interstitial O atom in the vicinity of the a-SiO2/a-InGaZnO4 interface, 5.1 Å deep into amorphous InGaZnO4 (interface 1), Q = +2 bonded to 1 O, Q = 0 bonded to 1 Ga + 1 In + 1 Zn | TASK (remark: one site in one model; a metastable level in HSE06; includes a wider rearrangement of the stack; not converged with the cell's size; its depth differs with its charge; the same calculation in HSE06 missed its lab check) | +2/+1 CTL referenced to the VBM of amorphous InGaZnO4 1.42 eV
nitrogen on the oxygen site with added fluorine near the interface of a-Al2O3 on a-InGaZnO4, depth in a-InGaZnO4 = 6.5 Å, relative to interface 1 | TASK (remark: one site in one model; one charge is only metastable; the glass itself may hold the carrier; includes a wider rearrangement of the stack; its depth differs with its charge; the same calculation in HSE06 missed its lab check) | 0/-1 CTL referenced to the VBM of amorphous InGaZnO4 2.63 eV